Relaxed structures from a DFT study of an O vacancy near the interface of HfO2 on GaAs(110)

They can include metastable forms and reference structures, such as a clean host or a free molecule. Learned potentials proposed many of the starting structures, and made any amorphous part.

A periodic cell (As48Ga48H4Hf39O77, charge -1, net moment 1 μB), relaxed in r2SCAN:
216
Lattice="11.3358 0 0 0 12.0234 0 -0.0142 0.5917 27.5038" pbc="T T T"
Ga 8.21 2.27 0.067
As 1.254 0.098 0.31
As 6.895 4.366 0.271
Ga 2.847 2.033 0.441
As 1.35 4.029 0.441
Ga 8.694 10.364 0.483
Ga 8.505 6.147 0.619
As 7.342 8.306 0.647
Ga 2.654 10.14 0.58
As 1.284 8.069 0.717
Ga 2.633 6.029 0.8
Ga 5.857 0.176 2.197
As 9.815 2.169 2.182
Ga 0.019 0.224 2.4
As 4.31 2.107 2.421
Ga 5.669 4.164 2.403
As 4.317 10.23 2.366
Ga 11.317 4.071 2.453
As 4.327 6.197 2.501
Ga 5.706 8.227 2.498
As 9.957 6.126 2.552
As 9.963 10.242 2.553
Ga 11.255 8.19 2.695
As 7.086 0.157 4.35
Ga 8.523 2.146 4.297
As 1.439 0.199 4.415
Ga 2.925 2.148 4.444
As 1.468 4.138 4.408
As 7.084 4.135 4.413
Ga 2.876 10.226 4.398
Ga 8.481 6.139 4.497
Ga 2.861 6.172 4.484
As 1.472 8.195 4.548
As 7.111 8.181 4.488
Ga 8.502 10.207 4.502
As 9.93 2.165 6.335
Ga 0.026 0.174 6.435
Ga 5.695 0.159 6.374
Ga 0.034 4.156 6.4
Ga 5.689 4.154 6.44
As 4.261 10.191 6.423
As 4.279 2.153 6.471
As 4.279 6.165 6.482
As 9.945 6.163 6.457
Ga 0.024 8.177 6.527
Ga 5.676 8.185 6.466
As 9.951 10.183 6.478
Ga 8.521 2.166 8.361
As 1.455 4.166 8.39
As 7.096 4.162 8.441
Ga 2.842 10.193 8.444
As 7.119 12.168 8.366
Ga 2.849 2.148 8.47
Ga 2.869 6.166 8.501
Ga 8.517 6.167 8.455
As 1.452 8.164 8.509
As 7.101 8.18 8.453
Ga 8.544 10.169 8.489
As 1.416 12.184 8.459
As 9.972 2.181 10.342
Ga 0.06 4.176 10.383
Ga 5.644 4.151 10.442
As 9.931 6.154 10.449
Ga 5.644 8.199 10.429
Ga 5.684 12.176 10.353
As 4.244 2.138 10.476
As 4.26 6.175 10.523
Ga 0.049 8.129 10.526
As 9.985 10.142 10.491
As 4.216 10.192 10.457
Ga 0.022 12.185 10.498
As 7.267 12.172 12.227
Ga 8.544 2.241 12.315
As 1.509 4.158 12.353
As 7.048 4.155 12.432
Ga 8.379 6.189 12.357
As 7.008 8.2 12.422
Ga 8.539 10.093 12.473
Ga 2.757 10.177 12.488
As 1.391 12.198 12.546
Ga 2.904 2.123 12.575
As 1.446 8.099 12.56
Ga 2.955 6.134 12.658
Ga 5.638 12.102 13.944
Ga 11.311 4.443 14.194
As 10.076 2.263 14.255
As 9.66 6.207 14.405
Ga 11.148 8.164 14.398
As 4.139 10.222 14.433
Ga 5.674 4.185 14.496
Ga 5.638 8.244 14.48
Ga 11.216 12.105 14.522
As 4.323 2.074 14.56
As 9.773 10.16 14.604
As 4.282 6.192 14.75
H 9.035 2.336 15.342
O 1.151 5.117 15.431
O 6.429 11.716 15.619
H 6.642 8.439 15.657
O 6.979 4.23 15.928
O 0.366 8.027 16.303
O 0.466 12.252 16.271
Hf 8.244 5.765 16.729
Hf 4.352 11.968 16.673
Hf 1.458 6.258 16.89
O 8.631 8.027 17.205
Hf 10.242 9.157 17.298
O 8.873 4.011 17.448
O 6.466 6.416 17.442
Hf 7.264 11.778 17.37
O 3.06 1.262 17.493
O 5.795 1.272 17.491
O 8.45 1.465 17.543
Hf 6.873 2.971 17.599
O 2.758 10.807 17.551
O 3.178 7.531 17.661
O 5.018 3.87 17.828
O 2.806 4.978 17.776
O 5.386 10.562 17.833
O 8.984 10.757 17.755
Hf 10.223 2.651 17.978
O 0.078 5.412 18.036
Hf 4.573 5.999 18.022
Hf 1.241 12.262 18.012
O 1.007 2.502 18.253
Hf 3.174 3.061 18.409
Hf 3.708 9.349 18.502
O 8.694 6.139 18.743
O -0.005 10.458 18.739
Hf 7.395 7.692 18.931
O 10.726 7.976 18.985
O 10.75 0.942 19.068
O 5.259 7.846 19.264
O 7.288 11.848 19.476
O 7.104 3.261 19.644
Hf 9.369 11.634 19.613
Hf 10.516 6.033 19.654
O 2.159 9.107 19.893
O 7.779 9.365 19.92
O 1.926 0.684 20.036
O 4.886 5.277 19.993
O 4.332 2.186 20.06
O 2.227 3.769 20.084
O 4.189 10.43 20.251
Hf 0.182 9.165 20.378
Hf 0.75 2.399 20.523
Hf 6.279 10.547 20.615
Hf 8.839 3.306 20.816
O 7.246 6.882 20.817
O 8.962 1.191 20.987
Hf 5.543 3.49 20.98
O 0.683 6.409 21.041
O 9.402 5.229 21.131
O 10.173 10.598 21.144
Hf 3.497 0.609 21.241
Hf 5.255 6.844 21.259
O 3.285 7.096 21.477
Hf 2.276 5.178 21.572
O 5.454 12.14 21.612
O 10.037 8.008 21.65
Hf 3.128 9.196 21.765
O 5.296 8.869 21.881
O 7.226 4.358 22.101
O 0.191 1.262 22.153
O 0.928 3.694 22.174
O 4.099 4.289 22.265
O 1.14 8.932 22.26
O 7.534 10.854 22.348
Hf 8.198 6.234 22.519
O 2.917 1.863 22.628
O 3.079 11.082 22.605
O 5.944 2.331 22.713
Hf 9.191 9.568 22.731
O 9.329 2.975 22.814
Hf 9.674 0.892 22.881
Hf 0.211 7.247 23.057
O 5.858 6.517 23.172
O 7.75 8.249 23.325
O 1.786 5.903 23.395
Hf 6.275 12.277 23.413
O 10.012 6.015 23.557
Hf 0.955 2.412 23.797
O 10.011 11.13 23.831
Hf 7.599 3.2 23.942
Hf 5.827 8.663 23.906
O 3.545 8.82 23.947
Hf 4.23 3.051 23.973
O 7.916 1.151 24.055
O 10.248 8.577 24.171
O 5.552 10.611 24.323
O 7.824 5.339 24.448
O 4.62 0.973 24.52
Hf 3.434 11.413 24.58
O 10.71 1.446 24.657
O 1.723 12.442 24.706
O 4.012 5.054 24.802
O 2.441 3.218 24.879
O 0.191 4.222 24.914
O 5.94 3.551 25.003
Hf 5.833 5.694 25.169
O 0.877 7.27 25.176
Hf 9.811 5.091 25.345
Hf 2.039 5.258 25.299
O 0.95 9.864 25.333
Hf 11.295 11.666 25.412
O 5.708 7.631 25.559
Hf 2.552 8.546 25.655
O 8.817 3.385 25.764
Hf 10.729 8.566 26.077
O 3.414 10.313 26.32
O 3.113 6.785 26.428
O 9.735 6.771 26.554
O 10.008 10.418 26.613
H 3.902 2.588 26.807
H 6.424 8.863 26.957
As 7.04 0.695 27.493

A periodic cell (As48Ga48H4Hf39O77, charge +1, net moment 1 μB), relaxed in r2SCAN:
216
Lattice="11.3358 0 0 0 12.0234 0 -0.0142 0.5917 27.5038" pbc="T T T"
Ga 8.221 2.28 0.136
As 1.251 0.114 0.3
As 6.901 4.38 0.286
Ga 2.836 2.058 0.436
As 1.317 4.046 0.433
Ga 8.692 10.384 0.492
Ga 8.503 6.173 0.628
As 7.338 8.329 0.648
Ga 2.662 10.16 0.576
As 1.291 8.085 0.711
Ga 2.626 6.032 0.803
Ga 5.848 0.194 2.201
As 9.822 2.185 2.21
Ga 0.022 0.234 2.405
As 4.299 2.125 2.417
Ga 5.659 4.181 2.418
As 4.313 10.247 2.371
Ga 11.311 4.097 2.471
As 4.318 6.212 2.507
Ga 5.7 8.244 2.504
As 9.951 6.148 2.561
As 9.965 10.256 2.558
Ga 11.257 8.206 2.701
Ga 8.515 2.163 4.317
As 1.437 0.217 4.426
As 7.081 0.174 4.354
Ga 2.92 2.166 4.449
As 1.466 4.159 4.423
As 7.08 4.154 4.426
Ga 2.872 10.244 4.406
Ga 2.86 6.19 4.499
Ga 8.474 6.16 4.509
As 7.104 8.2 4.5
Ga 8.498 10.225 4.508
As 1.472 8.212 4.557
Ga 0.022 0.192 6.449
Ga 5.692 0.178 6.377
As 9.931 2.185 6.352
Ga 0.03 4.179 6.415
As 4.259 10.211 6.433
As 4.276 2.172 6.481
Ga 5.685 4.173 6.453
As 4.282 6.185 6.499
As 9.939 6.183 6.472
Ga 0.02 8.195 6.534
Ga 5.676 8.207 6.484
As 9.949 10.202 6.489
Ga 8.518 2.187 8.367
As 1.457 4.19 8.411
Ga 2.84 10.212 8.447
As 7.12 12.188 8.372
As 1.417 0.181 8.482
Ga 2.847 2.17 8.477
As 7.094 4.183 8.462
Ga 2.871 6.189 8.514
Ga 8.514 6.189 8.469
As 1.453 8.183 8.52
As 7.098 8.203 8.483
Ga 8.546 10.188 8.499
Ga 5.676 12.194 10.343
As 9.987 2.206 10.351
Ga 0.069 4.208 10.404
As 4.242 2.16 10.493
Ga 5.638 4.177 10.454
As 4.266 6.204 10.548
As 9.932 6.177 10.469
Ga 0.062 8.14 10.539
Ga 5.65 8.231 10.464
As 4.208 10.215 10.47
As 10.002 10.157 10.508
Ga 0.025 12.205 10.522
As 7.272 12.182 12.218
Ga 8.497 2.269 12.255
As 1.524 4.182 12.389
Ga 8.387 6.221 12.372
As 7.047 4.19 12.455
As 7.014 8.227 12.477
Ga 8.556 10.114 12.473
Ga 2.75 10.197 12.491
Ga 2.919 2.147 12.593
As 1.462 8.107 12.589
As 1.392 12.231 12.602
Ga 2.994 6.146 12.69
Ga 5.648 12.101 13.925
As 10.043 2.329 14.236
Ga 11.326 4.522 14.205
As 9.656 6.246 14.435
Ga 11.18 8.187 14.429
As 4.135 10.231 14.43
Ga 5.74 4.151 14.55
Ga 5.651 8.263 14.543
Ga 11.156 12.173 14.536
As 4.35 2.072 14.578
As 9.783 10.186 14.649
As 4.339 6.169 14.804
H 8.939 2.359 15.289
O 1.045 5.037 15.6
O 6.455 11.712 15.593
H 6.584 8.518 15.771
O 7.101 4.081 16.003
O 0.382 8.041 16.347
O 0.133 0.625 16.444
Hf 4.331 11.973 16.615
Hf 8.372 5.591 16.776
Hf 1.507 6.294 16.936
O 8.655 7.962 17.201
Hf 10.199 9.145 17.283
Hf 10.374 2.221 17.351
O 9.209 3.849 17.427
O 6.554 6.282 17.426
Hf 7.199 11.616 17.367
O 5.798 1.188 17.509
O 3.025 1.252 17.456
O 8.461 1.331 17.529
O 2.712 10.798 17.497
Hf 6.882 2.847 17.644
O 3.215 7.523 17.632
O 5.057 3.79 17.827
O 2.87 4.964 17.75
O 5.346 10.525 17.762
O 8.982 10.728 17.799
Hf 4.634 5.97 17.978
Hf 1.285 12.217 18.062
O 0.954 2.567 18.183
O 0.264 5.654 18.3
Hf 3.175 3.066 18.379
Hf 3.706 9.326 18.469
O 8.744 6.039 18.746
O 0.052 10.582 18.727
Hf 7.399 7.607 18.901
O 10.697 1.085 19.06
O 10.622 8.149 19.057
O 5.271 7.769 19.205
O 7.259 11.836 19.484
Hf 9.319 11.742 19.597
O 7.162 3.218 19.66
Hf 10.515 6.251 19.763
O 2.146 9.129 19.862
O 7.681 9.315 19.852
O 1.884 0.715 19.986
O 4.322 2.166 20.031
O 4.936 5.235 19.966
O 2.218 3.749 20.055
O 4.213 10.38 20.215
Hf 0.688 2.425 20.44
Hf 0.187 9.312 20.398
Hf 6.28 10.511 20.648
O 7.269 6.843 20.812
O 8.931 1.282 20.974
Hf 8.765 3.387 20.966
Hf 5.518 3.456 20.966
O 0.704 6.432 21.115
O 10.112 10.689 21.127
Hf 3.477 0.61 21.238
O 9.453 5.245 21.172
Hf 5.267 6.802 21.247
O 3.297 7.08 21.435
Hf 2.265 5.168 21.568
O 10.059 8.048 21.625
O 5.415 12.135 21.609
Hf 3.137 9.174 21.744
O 5.303 8.836 21.863
O 0.165 1.28 22.078
O 0.867 3.705 22.106
O 7.247 4.34 22.11
O 4.108 4.29 22.24
O 1.14 8.969 22.245
O 7.527 10.857 22.343
O 2.896 1.881 22.584
Hf 8.177 6.261 22.574
O 3.057 11.076 22.561
O 5.933 2.333 22.71
Hf 9.193 9.573 22.741
Hf 9.672 0.873 22.867
O 9.322 2.988 22.863
Hf 0.232 7.267 23.076
O 5.888 6.497 23.162
O 7.749 8.257 23.325
O 1.801 5.892 23.394
Hf 6.251 12.284 23.407
O 10.001 6.061 23.58
Hf 0.937 2.43 23.75
O 10.014 11.133 23.818
Hf 5.802 8.657 23.904
O 3.537 8.817 23.928
O 7.914 1.132 24.047
Hf 4.231 3.05 23.97
Hf 7.617 3.176 24.046
O 10.258 8.598 24.168
O 5.532 10.607 24.291
O 4.589 0.966 24.494
O 7.822 5.335 24.475
O 10.706 1.446 24.604
Hf 3.405 11.398 24.56
O 1.715 12.458 24.662
O 2.425 3.222 24.831
O 4.019 5.043 24.795
O 0.184 4.229 24.883
O 5.931 3.533 25.024
Hf 5.829 5.686 25.208
O 0.89 7.282 25.167
Hf 2.043 5.254 25.304
O 0.964 9.884 25.319
Hf 9.824 5.107 25.366
Hf 11.306 11.676 25.413
O 5.687 7.626 25.549
Hf 2.561 8.544 25.671
O 8.827 3.387 25.788
Hf 10.735 8.586 26.088
O 3.423 10.322 26.304
O 3.122 6.776 26.422
O 9.742 6.797 26.555
O 10.016 10.434 26.605
H 3.878 2.636 26.784
H 6.422 8.905 26.957
As 7.042 0.718 27.499

A periodic cell (As48Ga48H4Hf39O77), relaxed in r2SCAN:
216
Lattice="11.3358 0 0 0 12.0234 0 -0.0142 0.5917 27.5038" pbc="T T T"
Ga 8.214 2.272 0.096
As 1.251 0.109 0.302
As 6.899 4.372 0.281
Ga 2.837 2.05 0.437
As 1.328 4.042 0.436
Ga 8.695 10.376 0.485
Ga 8.502 6.162 0.625
Ga 2.658 10.154 0.573
As 1.289 8.081 0.715
As 7.339 8.32 0.652
Ga 2.628 6.032 0.799
Ga 5.85 0.189 2.198
As 9.817 2.18 2.193
Ga 0.021 0.234 2.403
As 4.301 2.12 2.418
Ga 5.663 4.176 2.412
As 4.312 10.243 2.369
Ga 11.311 4.088 2.461
As 4.322 6.209 2.502
Ga 5.702 8.242 2.505
As 9.951 6.142 2.559
As 9.964 10.254 2.556
Ga 11.255 8.202 2.697
Ga 8.518 2.161 4.304
As 1.435 0.215 4.427
As 7.082 0.172 4.351
Ga 2.921 2.163 4.447
As 1.466 4.156 4.413
As 7.081 4.151 4.421
Ga 2.872 10.242 4.403
Ga 2.86 6.189 4.489
Ga 8.475 6.157 4.505
As 7.106 8.199 4.498
Ga 8.501 10.225 4.506
As 1.47 8.21 4.554
As 9.93 2.185 6.34
Ga 5.692 0.177 6.374
Ga 0.031 4.178 6.404
Ga 5.686 4.173 6.448
As 4.256 10.211 6.431
Ga 0.023 0.193 6.453
As 4.276 2.171 6.477
As 4.281 6.186 6.489
As 9.939 6.183 6.467
Ga 0.019 8.196 6.531
Ga 5.675 8.208 6.48
As 9.949 10.203 6.489
Ga 8.518 2.187 8.357
As 1.458 4.191 8.393
Ga 2.837 10.215 8.448
As 7.118 12.188 8.368
As 1.411 0.184 8.49
Ga 2.847 2.169 8.476
As 7.093 4.183 8.453
Ga 2.869 6.194 8.503
Ga 8.512 6.191 8.465
As 1.449 8.186 8.514
As 7.097 8.206 8.477
Ga 8.546 10.191 8.502
As 9.976 2.207 10.338
Ga 5.676 12.194 10.344
Ga 0.064 4.204 10.381
Ga 5.633 4.181 10.446
As 4.241 2.159 10.488
As 4.265 6.21 10.53
As 9.931 6.178 10.46
Ga 0.056 8.146 10.535
Ga 5.651 8.238 10.462
As 4.203 10.22 10.471
As 9.997 10.163 10.512
Ga 0.022 12.212 10.542
As 7.272 12.188 12.213
Ga 8.495 2.278 12.256
As 1.52 4.178 12.351
As 7.032 4.195 12.444
Ga 8.384 6.218 12.368
As 7.022 8.234 12.468
Ga 8.566 10.127 12.497
Ga 2.742 10.214 12.498
Ga 2.908 2.139 12.587
As 1.461 8.117 12.574
As 1.37 12.236 12.636
Ga 2.977 6.147 12.662
Ga 5.661 12.11 13.934
As 10.013 2.333 14.209
Ga 11.317 4.493 14.17
As 9.667 6.241 14.419
Ga 11.181 8.19 14.418
As 4.148 10.237 14.421
Ga 5.702 4.165 14.534
Ga 5.643 8.256 14.523
As 4.339 2.073 14.571
Ga 11.136 12.227 14.623
As 9.802 10.194 14.67
As 4.302 6.184 14.768
H 8.96 2.384 15.298
O 1.122 5.039 15.482
O 6.48 11.708 15.591
H 6.59 8.491 15.741
O 7.036 4.124 15.967
O 0.398 8.018 16.32
O 0.097 0.714 16.505
Hf 4.346 11.961 16.625
Hf 8.333 5.625 16.75
Hf 1.542 6.258 16.863
O 8.655 7.926 17.203
Hf 10.232 9.097 17.306
O 9.08 3.845 17.359
O 6.529 6.31 17.43
Hf 7.217 11.629 17.377
O 3.043 1.225 17.47
O 5.824 1.206 17.482
O 2.727 10.771 17.486
Hf 10.368 2.316 17.616
Hf 6.911 2.873 17.627
O 3.227 7.5 17.638
O 8.494 1.325 17.655
O 2.881 4.933 17.727
O 5.362 10.526 17.766
O 8.971 10.68 17.799
O 5.078 3.793 17.86
Hf 4.634 5.955 18.01
O 0.235 5.555 18.125
Hf 1.279 12.191 18.071
O 1.02 2.523 18.237
Hf 3.187 3.041 18.403
Hf 3.708 9.311 18.473
O 8.72 6 18.743
O 0.07 10.438 18.667
Hf 7.417 7.603 18.919
O 10.626 8.003 19.045
O 10.791 0.92 19.11
O 5.28 7.781 19.227
O 7.242 11.812 19.488
Hf 9.316 11.682 19.601
O 7.167 3.216 19.66
Hf 10.539 6.046 19.682
O 2.156 9.086 19.863
O 7.707 9.306 19.885
O 1.913 0.677 19.986
O 4.924 5.243 19.984
O 4.331 2.164 20.053
O 2.224 3.765 20.062
O 4.206 10.374 20.216
Hf 0.676 2.434 20.447
Hf 0.178 9.191 20.374
Hf 6.274 10.499 20.65
O 7.262 6.839 20.818
Hf 8.816 3.349 20.898
O 8.944 1.239 20.965
Hf 5.544 3.466 20.972
O 0.689 6.42 21.066
O 10.139 10.612 21.096
Hf 3.474 0.61 21.244
O 9.43 5.243 21.185
Hf 5.267 6.811 21.261
O 3.295 7.075 21.45
Hf 2.268 5.168 21.565
O 5.413 12.115 21.62
O 10.043 8.024 21.664
Hf 3.129 9.173 21.743
O 5.297 8.838 21.877
O 0.17 1.277 22.093
O 0.882 3.704 22.125
O 7.227 4.354 22.113
O 4.107 4.28 22.247
O 1.139 8.938 22.239
O 7.538 10.86 22.341
O 2.901 1.871 22.611
Hf 8.194 6.246 22.556
O 3.057 11.067 22.572
O 5.94 2.324 22.709
Hf 9.194 9.566 22.735
O 9.322 2.982 22.83
Hf 9.672 0.881 22.865
Hf 0.214 7.253 23.067
O 5.867 6.507 23.178
O 7.745 8.257 23.328
O 1.788 5.894 23.391
Hf 6.261 12.276 23.409
O 10.006 6.037 23.59
Hf 0.945 2.421 23.752
O 10.028 11.132 23.805
Hf 5.81 8.649 23.913
O 3.537 8.815 23.937
O 7.916 1.141 24.044
Hf 4.226 3.046 23.969
Hf 7.601 3.189 23.987
O 10.251 8.59 24.177
O 5.542 10.603 24.303
O 4.601 0.962 24.503
O 7.821 5.333 24.47
O 10.709 1.446 24.613
Hf 3.417 11.395 24.56
O 1.719 12.445 24.677
O 2.427 3.218 24.846
O 4.013 5.044 24.797
O 0.185 4.222 24.898
O 5.932 3.536 25.013
Hf 5.827 5.685 25.193
O 0.882 7.276 25.172
Hf 2.037 5.253 25.297
O 0.956 9.873 25.326
Hf 9.817 5.092 25.368
Hf 11.302 11.671 25.402
O 5.696 7.623 25.565
Hf 2.554 8.542 25.662
O 8.819 3.378 25.774
Hf 10.731 8.576 26.085
O 3.417 10.317 26.309
O 3.116 6.777 26.424
O 9.738 6.785 26.562
O 10.01 10.43 26.604
H 3.888 2.623 26.794
H 6.419 8.888 26.964
As 7.038 0.705 27.496

A periodic cell (As48Ga48H4Hf39O77, charge -2, net moment 2 μB), relaxed in r2SCAN:
216
Lattice="11.3358 0 0 0 12.0234 0 -0.0142 0.5917 27.5038" pbc="T T T"
As 7.143 0.198 0.015
Ga 8.494 2.32 0.065
As 6.933 4.34 0.243
As 1.245 0.109 0.338
Ga 2.846 2.042 0.456
As 1.349 4.038 0.463
Ga 8.699 10.401 0.506
Ga 8.494 6.154 0.613
Ga 2.659 10.158 0.597
As 1.291 8.079 0.728
As 7.36 8.332 0.664
Ga 2.643 6.033 0.817
Ga 5.913 0.206 2.191
As 9.857 2.143 2.347
As 4.332 2.113 2.425
Ga 5.712 4.158 2.376
As 4.34 10.254 2.377
Ga 0.048 0.224 2.465
Ga 11.332 4.054 2.497
As 4.359 6.198 2.509
Ga 5.718 8.242 2.502
As 9.963 6.115 2.551
As 9.985 10.241 2.575
Ga 11.259 8.18 2.71
As 7.108 0.168 4.378
Ga 8.575 2.142 4.412
As 1.501 4.149 4.437
As 7.106 4.125 4.422
Ga 2.91 10.22 4.415
As 1.482 0.191 4.457
Ga 2.953 2.153 4.453
Ga 8.494 6.136 4.498
Ga 2.894 6.176 4.495
As 7.128 8.185 4.499
Ga 8.519 10.214 4.515
As 1.492 8.194 4.559
Ga 5.715 0.157 6.39
As 9.961 2.171 6.441
Ga 0.06 4.162 6.423
Ga 5.713 4.157 6.443
As 4.286 10.184 6.448
Ga 0.051 0.176 6.463
As 4.302 2.155 6.487
As 4.305 6.169 6.504
As 9.959 6.164 6.466
Ga 0.042 8.178 6.533
Ga 5.705 8.184 6.481
As 9.972 10.188 6.495
Ga 8.543 2.168 8.432
As 1.477 4.174 8.414
As 7.136 12.172 8.39
Ga 2.869 2.152 8.479
As 7.112 4.164 8.457
Ga 2.891 6.172 8.517
Ga 8.537 6.166 8.464
As 1.466 8.165 8.522
As 7.125 8.182 8.471
Ga 2.862 10.19 8.459
Ga 8.565 10.174 8.501
As 1.44 12.184 8.485
As 9.99 2.185 10.405
Ga 0.078 4.181 10.402
Ga 5.659 4.157 10.449
Ga 5.664 8.201 10.44
Ga 5.698 12.178 10.368
As 4.259 2.142 10.488
As 4.276 6.181 10.544
As 9.945 6.156 10.462
Ga 0.061 8.131 10.535
As 10.001 10.148 10.506
As 4.233 10.191 10.475
Ga 0.04 12.188 10.516
As 7.275 12.179 12.248
Ga 8.554 2.247 12.362
As 1.526 4.165 12.369
As 7.058 4.161 12.442
Ga 8.393 6.193 12.368
As 7.023 8.205 12.435
Ga 8.549 10.101 12.481
Ga 2.767 10.173 12.496
Ga 2.917 2.128 12.582
As 1.452 8.1 12.573
As 1.409 12.199 12.559
Ga 2.969 6.142 12.676
Ga 5.635 12.103 13.954
Ga 11.326 4.454 14.207
As 10.096 2.273 14.29
As 9.667 6.21 14.419
Ga 11.15 8.171 14.406
As 4.139 10.222 14.444
Ga 5.68 4.194 14.497
Ga 5.65 8.255 14.491
Ga 11.227 12.106 14.524
As 4.329 2.082 14.568
As 9.778 10.166 14.608
As 4.297 6.202 14.764
H 9.079 2.335 15.4
O 1.173 5.147 15.426
O 6.417 11.713 15.627
H 6.65 8.458 15.669
O 6.981 4.238 15.925
O 0.359 8.043 16.31
O 0.469 12.246 16.271
Hf 8.239 5.777 16.741
Hf 4.341 11.97 16.684
Hf 1.44 6.273 16.905
O 8.623 8.026 17.205
Hf 10.23 9.163 17.308
O 6.455 6.422 17.437
Hf 7.258 11.791 17.376
O 3.046 1.268 17.492
O 5.777 1.278 17.493
O 8.428 1.478 17.523
O 8.852 4.021 17.469
Hf 6.853 2.978 17.591
O 2.744 10.812 17.554
O 3.154 7.539 17.66
O 8.976 10.768 17.743
O 4.996 3.88 17.809
O 2.786 4.993 17.785
O 5.369 10.571 17.846
Hf 10.212 2.66 17.978
O 0.045 5.412 18.019
Hf 4.558 6.01 18.014
Hf 1.231 12.268 18.017
O 0.997 2.508 18.251
Hf 3.154 3.071 18.408
Hf 3.688 9.352 18.512
O 8.674 6.148 18.754
O 11.309 10.456 18.751
Hf 7.372 7.702 18.936
O 10.735 0.94 19.046
O 10.711 7.973 18.986
O 5.243 7.865 19.251
O 7.278 11.853 19.471
O 7.077 3.259 19.63
Hf 9.361 11.628 19.616
Hf 10.5 6.03 19.655
O 2.135 9.113 19.895
O 7.775 9.381 19.899
O 1.91 0.697 20.036
O 4.304 2.203 20.044
O 4.879 5.298 19.973
O 2.206 3.787 20.083
O 4.164 10.433 20.253
Hf 0.163 9.155 20.392
Hf 0.734 2.413 20.524
Hf 6.26 10.547 20.605
Hf 8.817 3.319 20.788
O 7.222 6.912 20.821
O 8.961 1.192 20.956
Hf 5.518 3.509 20.966
O 0.66 6.437 21.036
O 9.386 5.24 21.13
Hf 3.478 0.63 21.245
O 10.162 10.599 21.153
Hf 5.231 6.848 21.272
O 3.261 7.112 21.466
Hf 2.244 5.198 21.576
O 5.435 12.144 21.586
O 10.006 8.014 21.667
Hf 3.109 9.21 21.772
O 5.275 8.88 21.875
O 0.177 1.276 22.146
O 7.195 4.393 22.067
O 0.894 3.714 22.169
O 4.077 4.329 22.247
O 1.12 8.94 22.266
O 7.511 10.86 22.331
Hf 8.187 6.264 22.524
O 2.883 1.894 22.611
O 3.058 11.103 22.605
O 5.882 2.344 22.67
O 9.304 2.975 22.747
Hf 9.171 9.584 22.745
Hf 9.653 0.903 22.865
Hf 0.185 7.259 23.081
O 5.809 6.55 23.179
O 7.729 8.268 23.33
O 1.76 5.915 23.4
Hf 6.24 12.293 23.393
O 9.995 6.021 23.569
Hf 0.931 2.431 23.799
O 9.983 11.147 23.838
Hf 7.577 3.236 23.892
Hf 5.801 8.669 23.911
O 3.523 8.835 23.948
O 7.883 1.169 23.994
Hf 4.209 3.081 23.956
O 10.235 8.597 24.182
O 5.527 10.628 24.309
O 7.773 5.399 24.429
O 4.592 0.992 24.501
O 10.688 1.457 24.641
Hf 3.411 11.428 24.586
O 1.706 12.468 24.71
O 3.991 5.07 24.803
O 2.424 3.231 24.875
O 0.177 4.233 24.921
O 5.918 3.568 24.965
Hf 5.819 5.705 25.202
O 0.866 7.291 25.184
Hf 2.022 5.269 25.312
O 0.945 9.89 25.333
Hf 9.78 5.072 25.362
Hf 11.276 11.681 25.418
O 8.793 3.372 25.54
O 5.691 7.652 25.569
Hf 2.539 8.562 25.669
Hf 10.714 8.576 26.094
O 3.409 10.331 26.326
O 3.099 6.797 26.435
O 9.701 6.815 26.548
O 10.01 10.435 26.625
H 3.89 2.596 26.81
H 6.438 8.901 26.976
